## gaseous CF2I2, name: difluorodiiodomethane
ωB97X-D3(BJ) results
distance between the central C atom and a coordinating F atom: 1.340 Å
distance between the central C atom and a coordinating I atom: 2.132 Å
θ(F–C–F): 107 deg
θ(F–C–I): 109 deg
θ(I–C–I): 112 deg

## gaseous CFCl3⁻, doublet, much stretched, anion of: trichlorofluoromethane
ωB97X-D3(BJ) results
carbon–fluorine distance: 1.343 Å
shortest C–Cl distance: 1.768 Å

## gaseous CFBrI, name: bromofluoroiodomethyl radical
ωB97X-D3(BJ) results
carbon–fluorine distance: 1.328 Å
carbon–bromine distance: 1.870 Å
carbon–iodine distance: 2.068 Å
θ(Br–C–F): 113 deg
θ(Br–C–I): 119 deg
θ(F–C–I): 114 deg

## gas-phase TS for WF6 + Si(OCH3)(OSiH3)3 → W(OSi(OSiH3)3)F5 + CH3F, singlet path; second reactant: a molecular model of a methoxy group; surface modeled: silica
ωB97X-D3(BJ) results
r_C–F (forming bond): 1.99 Å
Mayer bond index for the forming C-F bond: 0.25

## gaseous CF2Cl⁺, singlet, cation of: chlorodifluoromethyl radical
ωB97X-D3(BJ) results
distance between the central C atom and a coordinating F atom: 1.250 Å
carbon–chlorine distance: 1.614 Å
θ(Cl–C–F): 122 deg
θ(F–C–F): 116 deg

## gaseous CF2I2⁻, doublet, anion of: difluorodiiodomethane
ωB97X-D3(BJ) results
distance between the central C atom and a coordinating F atom: 1.338 Å
shortest center-to-ligand C-I distance: 2.462 Å
maximum C–I distance (central atom to ligand): 2.479 Å
θ(F–C–F): 105 deg
θ(F–C–I): 106 deg
θ(I–C–I): 126 deg

## gaseous CF4
PBE0-D3(BJ) results
C-F bond distance, center to ligand: 1.318 Å
IAO charge on the central C: 1.14 e
atoms-in-molecules (AIM) charge of the central C atom: 2.59 e